First-principles data

RPBE run on molybdenum incorporated on aluminum sites at the Σ9 symmetric tilt GB (plane (221), rotation axis [11̄0]) in CsCl-type NiAl, areal solute density 1.35 atoms/nm² (remark: not checked against measurements; a lower structure may exist) finished: minimum E_seg with respect to an equivalent bulk NiAl site (negative if bound) = -0.77 eV